Calculated properties

CdGeBi2 [P-4m2], tin atom occupying a bismuth lattice site, 6.25% Sn by SCAN → electronic DOS in a window of about ±0.4 eV centered on the Fermi energy 0.417 states/eV per atom
VTiTaC3 [I4mm] by PET-OMAD-S (machine-learned potential) → V/N 9.9 Å³ per atom